MgCo2Ge2 (I4/mmm) was studied in DFT (r2SCAN), where its 3d-projected local density of states at the Fermi level per eV per cobalt atom equals 0.58, its 4s-projected local density of states at the Fermi level per eV per germanium atom equals 0.040 and its 4p-projected local density of states at the Fermi level per eV per germanium atom equals 0.22.

NbZrB₃ (Cmcm, orthorhombic) was studied in DFT (r2SCAN), where its 4d-projected local density of states at the Fermi level per eV per zirconium atom equals 0.21, its 4d-projected local density of states at the Fermi level per eV per niobium atom equals 0.39 and its 2p-projected local density of states at the Fermi level per eV per boron atom equals 0.047.

Within DFT (r2SCAN), CrV₆Ge (Amm2, orthorhombic) is found to have a 3d-projected local density of states at the Fermi level per eV per vanadium atom of 0.97, a 3d-projected local density of states at the Fermi level per eV per chromium atom of 0.92, a 4s-projected local density of states at the Fermi level per eV per germanium atom of 0.036 and a 4p-projected local density of states at the Fermi level per eV per germanium atom of 0.18.

Rh₃Ca₂As₂ (C2/m, monoclinic) was studied in DFT (r2SCAN), where its 3d-projected local density of states at the Fermi level per eV per calcium atom equals 0.26, its 4d-projected local density of states at the Fermi level per eV per rhodium atom equals 0.77, its 4s-projected local density of states at the Fermi level per eV per arsenic atom equals 0.025 and its 4p-projected local density of states at the Fermi level per eV per arsenic atom equals 0.43.

Within DFT (r2SCAN), Ta2FePt9 (P4/mmm) is found to have a 5d-projected local density of states at the Fermi level per eV per tantalum atom of 0.21, a 3d-projected local density of states at the Fermi level per eV per iron atom of 0.41 and a 5d-projected local density of states at the Fermi level per eV per platinum atom of 0.074.

Pd3PtGe2 (Ibam) was studied in DFT (r2SCAN), where its 4d-projected local density of states at the Fermi level per eV per palladium atom equals 0.14, its 5d-projected local density of states at the Fermi level per eV per platinum atom equals 0.10, its 4s-projected local density of states at the Fermi level per eV per germanium atom equals 0.057 and its 4p-projected local density of states at the Fermi level per eV per germanium atom equals 0.17.

Sc₆ON₂ (C2/m, monoclinic) was studied in DFT (r2SCAN), where its 3d-projected local density of states at the Fermi level per eV per scandium atom equals 0.77, its 2p-projected local density of states at the Fermi level per eV per oxygen atom equals 0.021 and its 2p-projected local density of states at the Fermi level per eV per nitrogen atom equals 0.029.

ZnCu₁₄As (Amm2, orthorhombic) was studied in DFT (r2SCAN), where its 3d-projected local density of states at the Fermi level per eV per copper atom equals 0.090, its 3d-projected local density of states at the Fermi level per eV per zinc atom equals 0.010, its 4s-projected local density of states at the Fermi level per eV per arsenic atom equals 0.060 and its 4p-projected local density of states at the Fermi level per eV per arsenic atom equals 0.37.

AgPd₃Sc₄ (P4/mmm, tetragonal) was studied in DFT (r2SCAN), where its 3d-projected local density of states at the Fermi level per eV per scandium atom equals 0.70, its 4d-projected local density of states at the Fermi level per eV per palladium atom equals 0.17 and its 4d-projected local density of states at the Fermi level per eV per silver atom equals 0.058.

Zn₈AgCu₄ (I4/mmm, tetragonal) was studied in DFT (r2SCAN), where its 3d-projected local density of states at the Fermi level per eV per copper atom equals 0.051, its 4d-projected local density of states at the Fermi level per eV per silver atom equals 0.027 and its 3d-projected local density of states at the Fermi level per eV per zinc atom equals 0.004.

Nb₄C₃P (P6₃/mmc, hexagonal) was studied in DFT (r2SCAN), where its 4d-projected local density of states at the Fermi level per eV per niobium atom equals 0.39, its 2p-projected local density of states at the Fermi level per eV per carbon atom equals 0.067 and its 3p-projected local density of states at the Fermi level per eV per phosphorus atom equals 0.10.

Ga₄Au₄Ba₃ (Immm, orthorhombic) was studied in DFT (r2SCAN), where its 5d-projected local density of states at the Fermi level per eV per barium atom equals 0.67, its 5d-projected local density of states at the Fermi level per eV per gold atom equals 0.096, its 4s-projected local density of states at the Fermi level per eV per gallium atom equals 0.063 and its 4p-projected local density of states at the Fermi level per eV per gallium atom equals 0.85.

Cu₂Ni₃Ti₂ (C2/m, monoclinic) was studied in DFT (r2SCAN), where its 3d-projected local density of states at the Fermi level per eV per titanium atom equals 0.66, its 3d-projected local density of states at the Fermi level per eV per nickel atom equals 0.29 and its 3d-projected local density of states at the Fermi level per eV per copper atom equals 0.096.

Within DFT (r2SCAN), VMo8 (I4/mmm) is found to have a 3d-projected local density of states at the Fermi level per eV per vanadium atom of 0.52 and a 4d-projected local density of states at the Fermi level per eV per molybdenum atom of 0.37.

Within DFT (r2SCAN), PuNi2Si2 (I4/mmm) is found to have a 6d-projected local density of states at the Fermi level per eV per plutonium atom of 0.56, a 5f-projected local density of states at the Fermi level per eV per plutonium atom of 1.70, a 3d-projected local density of states at the Fermi level per eV per nickel atom of 0.80 and a 3p-projected local density of states at the Fermi level per eV per silicon atom of 0.37.

Fe₄HfB₂ (P4₂/mnm, tetragonal) was studied in DFT (r2SCAN), where its 5d-projected local density of states at the Fermi level per eV per hafnium atom equals 0.49, its 3d-projected local density of states at the Fermi level per eV per iron atom equals 0.55 and its 2p-projected local density of states at the Fermi level per eV per boron atom equals 0.23.

Within r2SCAN+U, Am₂MnCuO₆ (P2₁/c, monoclinic) is found to have a 3d-projected local density of states at the Fermi level per eV per copper atom of 0.32, a 3d-projected local density of states at the Fermi level per eV per manganese atom of 0.16, a 6d-projected local density of states at the Fermi level per eV per americium atom of 0.014, a 5f-projected local density of states at the Fermi level per eV per americium atom of 0.66 and a 2p-projected local density of states at the Fermi level per eV per oxygen atom of 0.080.

MnSc₃Si₃ (C2/m, monoclinic) was studied in DFT (r2SCAN), where its 3d-projected local density of states at the Fermi level per eV per scandium atom equals 0.79, its 3d-projected local density of states at the Fermi level per eV per manganese atom equals 0.64 and its 3p-projected local density of states at the Fermi level per eV per silicon atom equals 0.18.

Al₂Ni₄La₂Ca (C2/m, monoclinic) was studied in DFT (r2SCAN), where its 3d-projected local density of states at the Fermi level per eV per calcium atom equals 0.25, its 5d-projected local density of states at the Fermi level per eV per lanthanum atom equals 0.77, its 4f-projected local density of states at the Fermi level per eV per lanthanum atom equals 0.065, its 3d-projected local density of states at the Fermi level per eV per nickel atom equals 0.41 and its 3p-projected local density of states at the Fermi level per eV per aluminum atom equals 0.46.

Within DFT (r2SCAN), Au₃MgCa₃ (Cmcm, orthorhombic) is found to have a 3d-projected local density of states at the Fermi level per eV per calcium atom of 0.49 and a 5d-projected local density of states at the Fermi level per eV per gold atom of 0.044.

Within DFT (r2SCAN), NiTmGe₂ (Cmcm, orthorhombic) is found to have a 5d-projected local density of states at the Fermi level per eV per thulium atom of 0.41, a 3d-projected local density of states at the Fermi level per eV per nickel atom of 0.42, a 4s-projected local density of states at the Fermi level per eV per germanium atom of 0.055 and a 4p-projected local density of states at the Fermi level per eV per germanium atom of 0.21.

Pd12Ag3Ge (P4/mmm) was studied in DFT (r2SCAN), where its 4d-projected local density of states at the Fermi level per eV per palladium atom equals 1.15, its 4d-projected local density of states at the Fermi level per eV per silver atom equals 0.11, its 4s-projected local density of states at the Fermi level per eV per germanium atom equals 0.22 and its 4p-projected local density of states at the Fermi level per eV per germanium atom equals 0.31.

Within DFT (r2SCAN), AuIrCa₆Sr₂ (Fm3̄m, cubic) is found to have a 4d-projected local density of states at the Fermi level per eV per strontium atom of 1.07, a 3d-projected local density of states at the Fermi level per eV per calcium atom of 0.39, a 5d-projected local density of states at the Fermi level per eV per iridium atom of 0.16 and a 5d-projected local density of states at the Fermi level per eV per gold atom of 0.030.

Al₃RuCa₂ (P6₃/mmc, hexagonal) was studied in DFT (r2SCAN), where its 3d-projected local density of states at the Fermi level per eV per calcium atom equals 0.42, its 4d-projected local density of states at the Fermi level per eV per ruthenium atom equals 0.97 and its 3p-projected local density of states at the Fermi level per eV per aluminum atom equals 0.54.